Simulation summary

compound; space group; case; theory; remark; result; experiment
Hg2GeO4; Fddd; two-dimensional structure, 2L; LDA; -; electron affinity 4.75 eV; -
MoGeSi; I4mm; (110) surface, 4.6 Å film; r²SCAN; -; work function 4.24 eV; -
Ni17Th2; P63/mmc; neutral Ni vacancy (14-fold site), Th-rich environment, 38 atoms per supercell; MACE-MPA-0 (machine-learned potential); -; defect formation energy 0.78 eV; -
wurtzite indium nitride(10-10) slab; -; 12.3 Å thick film; HSE; -; computed smallest direct gap 0.911 eV; bulk InN (P63mc): band gap 0.7 eV (300 K, direct)
Ge5Si3; Cm; neutral Ge vacancy (site 1 of 5), Si-rich environment, 32 atoms per supercell; GGA-PBEsol; doubtful; defect formation energy 2.53 eV; -
MnBi; P63/mmc; (11-20) surface, 6.3 Å film; MS2; -; net moment 1.86 μB per atom; -
NaCl-type cadmium selenide; -; -; GGA-PBEsol; -; mean Fermi velocity 4.235 10⁵ m/s; -
Mg3CdSeTe3; Pmm2; -; PBE0; -; "computed widest gap near the Fermi level 3.352 eV; computed gap between filled and empty levels 3.352 eV"; -